Calculated properties

We ran r²SCAN+rVV10 on a vacuum-separated ZrO2 (010) slab containing 8 cation layers and constructed from the monoclinic structure (space group P21/c) (bare) (remark: the same calculation in HSE06 missed its lab check; the k-mesh can miss a band edge) and found that its ionization energy from the bulk VBM averaged over both surfaces is 8.08 eV.